Computed values

Task: estimate the PET-MAD-S 1.6 (machine-learned potential) result for NaCuSe (space group P4/nmm) (under uniaxial strain of -2.4% in the [110] direction).
Answer: lowest optical phonon at the zone centre (negative if imaginary) 63.15 cm⁻¹